Computed values

At the DFT (r2SCAN) level, Zn dopant at the fcc-Cu Σ7(111) twist GB (Cu substitutional site, 1.0 Å off the boundary plane, 1 solute/1.16 nm²) (remark: this method missed its lab check) shows an energy of the segregated solute minus that of the solute on a substitutional site in bulk Cu of -0.05 eV.